Computed values

Q: What does DFT-r2SCAN give for LaZrNi₄Ga₂ [P6̄m2, No. 187]?
A: The formation energy is -0.51 eV/atom.

Q: What does MACE-MPA-0 (machine-learned potential) give for Zr₄InGe [P4/mcc, No. 124]?
A: The formation energy is -0.43 eV/atom.

Task: estimate the DFT-PBEsol result for TiPt7 [I4/mmm].
Answer: formation energy -0.49 eV/atom

Task: estimate the DFT (LDA) result for SrIrIn2 [Cmcm] (remark: doubtful: it includes the strain energy of another functional's geometry).
Answer: formation energy -0.44 eV/atom

Task: estimate the LAK result for CdAl₄As₄Se [R3m, No. 160] (remark: doubtful: it includes the strain energy of another functional's geometry).
Answer: formation energy -0.61 eV/atom

Task: estimate the DFT-HSE06 result for TaSn₃Te₄S₂Se₂ [Pm, No. 6] (remark: doubtful: it includes the strain energy of another functional's geometry).
Answer: formation energy -0.33 eV/atom

Task: estimate the MS0 result for a two-dimensional (2D) nanosheet of YHBrI [P3̄m1, No. 164] (1 layer) (remark: doubtful: it includes the strain energy of another functional's geometry).
Answer: formation energy -1.56 eV/atom

Task: estimate the DFT-r2SCAN result for Sr2LaAl2Ge4 [C2/m].
Answer: formation energy -0.60 eV/atom